Simulation summary

According to RPBE, W/Cu(100) (single adatom) (remark: the same calculation in r2SCAN+rVV10 missed its lab check on barriers; functionals disagree on its spin) has a lowest-barrier direction's hop activation energy of 0.662 eV and an exchange diffusion barrier with a surface atom of 0.501 eV.
According to r2SCAN+rVV10, a single Mo adatom on Co(0001) with Pb in a quarter of its top layer (remark: not checked against measurements; the adatom is metastable, as it's lower once it enters or rearranges the surface; the added element's arrangement is assumed) has a lowest-barrier direction's hop activation energy of 0.965 eV and an exchange diffusion barrier with a surface atom of 1.183 eV.
According to RPBE, the W monomer on a monolayer of Nb strained pseudomorphically to Mo(110) (remark: not checked against measurements; the added element's arrangement is assumed) has a lowest-barrier direction's hop activation energy of 0.411 eV.
According to RPBE, a single Cu adatom on W(110) with Pt in a quarter of its top layer (remark: not checked against measurements; the added element's arrangement is assumed) has a lowest-barrier direction's hop activation energy of 0.350 eV and an exchange diffusion barrier with a surface atom of 0.437 eV.
According to RPBE, a lone Ru adatom on Ru(0001) precovered with 0.25 ML of C (remark: not checked against measurements; the adatom is metastable, as it's lower once it enters or rearranges the surface; it may sink or react before it hops; the added element's arrangement is assumed) has a lowest-barrier direction's hop activation energy of 1.062 eV.
At the r2SCAN+rVV10 level, a single Mo adatom on Ta(110) under 1.5% of biaxial tension (remark: not checked against measurements) shows a lowest-barrier direction's hop activation energy of 0.675 eV.
According to PBEsol, a single Ru adatom on Ir(110) (remark: the same calculation in r2SCAN+rVV10 missed its lab check on barriers; functionals disagree on its spin) has a lowest-barrier direction's hop activation energy of 0.798 eV, an adatom migration barrier for hopping in the second most favourable direction of 1.700 eV and an exchange diffusion barrier with a surface atom of 1.100 eV.
According to r2SCAN+rVV10, a single Cl adatom on graphene (remark: this method missed its lab check on barriers) has a lowest-barrier direction's hop activation energy of 0.012 eV.